Computed values

| Compound | System | Method | Remark | Result |
|---|---|---|---|---|
| Si replacing Sc at the coincidence heterointerface of Al₃Sc(111) and the N-terminated (0001) face of WC-prototype TaN | most stable site, one solute atom per 0.87 nm², matched at 1:4 surface cells, rotated by 0°, TaN strained by -1.6% and -1.6% | r²SCAN | an idealized interface, with no sites tried inside the TaN | d_min(Si-Al) at the Si solute 2.59 angstrom; d_min(Si-N) at the Si solute 3.52 angstrom; net Bader charge of the Si solute -1.70 e; Voronoi polyhedral volume of the Si solute atom 16.2 Å^3 |
| Al (fcc) sigma-3 (112)[11̄0] symmetric tilt grain boundary containing Si | most stable site, one solute atom per 0.78 nm² | r²SCAN | - | d_min(Si-Al) at the Si solute 2.66 angstrom; net Bader charge of the Si solute -2.07 e; Voronoi polyhedral volume of the Si solute atom 15.1 Å^3 |